Simulation summary

CoO₃Te (Pnma); r2SCAN+U+rVV10; magnetic moment per atom: 0.0 Bohr magnetons per atom
Al₂F₇Rb (P4/mmm); r2SCAN meta-GGA; magnetic moment per atom: 0.0 Bohr magnetons per atom